First-principles data

Q: What does GAM give for LiScTe₂ (P3̄m1, trigonal)?
A: The bulk modulus B0 is 29 GPa.

Task: estimate the r2SCAN meta-GGA result for InGaAl3N5 (Imm2).
Answer: bulk modulus B0 193 GPa

Task: estimate the GGA-PBEsol result for MnCo₂Al₃ (P4/mmm, tetragonal).
Answer: bulk modulus B0 175 GPa

Task: estimate the GGA-PBEsol result for MgHg3S3Se (R3m).
Answer: bulk modulus B0 56 GPa

Q: What does GGA-PBEsol give for MgCd₃Pd₆Si₂ (R3m, rhombohedral)?
A: The bulk modulus B0 is 145 GPa.

Task: estimate the GGA-PBEsol result for CaTlSbI₄Br₂ (C2, monoclinic).
Answer: bulk modulus B0 14 GPa

Task: estimate the GGA-PBEsol result for ordered CaS₀.₈Se₀.₂ (C2/m, monoclinic).
Answer: bulk modulus B0 59 GPa

Task: estimate the SevenNet-0 (machine-learned potential) result for YIn2AlN4 (Cmmm).
Answer: bulk modulus B0 189 GPa

Q: What does GGA-PBEsol give for Mn₂FeNi (Pmm2, orthorhombic)?
A: The bulk modulus B0 is 299 GPa.

Task: estimate the PET-OMAD-S (machine-learned potential) result for LaLuP₂ (R3̄m, rhombohedral).
Answer: bulk modulus B0 74 GPa

Task: estimate the DFT-LDA result for Sc₂H₂IBr₃ (P3m1, trigonal).
Answer: bulk modulus B0 38 GPa

Task: estimate the PET-OMAD-S (machine-learned potential) result for SnSi₅ (I4̄m2, tetragonal).
Answer: bulk modulus B0 76 GPa

Q: What does DFT-LDA give for ordered IrIn₀.₅Ga₀.₅ (P4/mmm, tetragonal)?
A: The bulk modulus B0 is 225 GPa.

Task: estimate the rVV10 result for Sr2KTl3O4 (Cm).
Answer: bulk modulus B0 37 GPa

Q: What does PET-MAD-S 1.6 (machine-learned potential) give for MoRuGe (P6̄m2, hexagonal)?
A: The bulk modulus B0 is 200 GPa.

Q: What does r2SCAN meta-GGA give for Mg₂ZnIn₂Se₆ (P1, triclinic)?
A: The bulk modulus B0 is 36 GPa.

Q: What does GGA-PBEsol give for SiCO₄ (P1, triclinic)?
A: The bulk modulus B0 is 68 GPa.

Q: What does GGA-PBEsol give for CdSc₄C₂S (P6̄m2, hexagonal)?
A: The bulk modulus B0 is 94 GPa.

Q: What does PET-OMAD-S (machine-learned potential) give for CaZrTiPt₂ (I4̄m2, tetragonal)?
A: The bulk modulus B0 is 114 GPa.

Q: What does MACE-MPA-0 (machine-learned potential) give for Rb2BiIO6 (Fm-3m)?
A: The bulk modulus B0 is 87 GPa.

Q: What does rVV10 give for GeSb2Se4 (R-3m)?
A: The bulk modulus B0 is 41 GPa.

Q: What does GGA-PBEsol give for SrAlSi2 (P-3m1)?
A: The bulk modulus B0 is 59 GPa.

Q: What does rVV10 give for Pb₃Sb₂S₄Te₂ (R3̄m, rhombohedral)?
A: The bulk modulus B0 is 43 GPa.

Task: estimate the GGA-PBEsol result for Mo₂RuNi (Pmm2, orthorhombic).
Answer: bulk modulus B0 282 GPa

Q: What does MACE-MPA-0 (machine-learned potential) give for ScGa₂AlN₄ (P2/m, monoclinic)?
A: The bulk modulus B0 is 213 GPa.

Task: estimate the GGA-PBEsol result for Mg₂PtAg (P4/mmm, tetragonal).
Answer: bulk modulus B0 93 GPa

Task: estimate the DFT-LDA result for HgPbO₃ (R3c, rhombohedral).
Answer: bulk modulus B0 135 GPa

Task: estimate the PET-OMAD-S (machine-learned potential) result for cubic potassium hexahydridosilicate (Fm3̄m, cubic).
Answer: bulk modulus B0 19 GPa

Task: estimate the PET-OMAD-S (machine-learned potential) result for Ca₂GeTe₃ (P3̄m1, trigonal).
Answer: bulk modulus B0 40 GPa

Q: What does r2SCAN meta-GGA give for ordered GaP₀.₆As₀.₄ (Imm2, orthorhombic)?
A: The bulk modulus B0 is 82 GPa.

Task: estimate the GGA-PBEsol result for Mg₂La₂Cu₂Si₃Ge (C2, monoclinic).
Answer: bulk modulus B0 86 GPa

Task: estimate the HSE12s result for Au₂SnSb (R3̄m, rhombohedral).
Answer: bulk modulus B0 83 GPa